Compound; Space group; Case; Theory; Remark; Formation energy [eV]
ordered NbS0.5Se0.5Te; No. 156; neutral selenium-on-tellurium antisite defect (site 1 of 2), 24-atom cell, from the pure elements; HSE06+D3(BJ); doubtful: it includes the strain energy of another functional's geometry; -0.7
Ga2Mg2S5; No. 164; neutral hydrogen at an interstitial site, 36-atom cell, from the pure elements; DFT-LDA; doubtful: it includes the strain energy of another functional's geometry; 1.3
Na2CdSnCl6; R3; neutral Cl interstitial, 40-atom cell, from the pure elements; PET-MAD-S 1.6 (machine-learned potential); -; 0.2
AsCoNi; No. 189; neutral hydrogen at an interstitial site, 27-atom cell, from the pure elements; SevenNet-0 (machine-learned potential); doubtful: it relaxed to a cell whose proportions differ from the given one's by over 8%; 0.4
Co2Sc3Zn3; No. 189; neutral zinc vacancy, 24-atom cell, from the pure elements; PET-OMat-S (machine-learned potential); -; 1.3
Ni6AgS8; R-3; neutral S vacancy (next to 1 Ag and 3 Ni), 30-atom cell, from the pure elements; DFT-LDA; doubtful: it includes the strain energy of another functional's geometry; 1.7
Au3Ca2Zn6; No. 157; neutral gold vacancy, 33-atom cell, from the pure elements; SOGGA; doubtful: it includes the strain energy of another functional's geometry; 1.5
PtSe4Zr; No. 12; neutral interstitial platinum, 36-atom cell, from the pure elements; rVV10; -; 0.7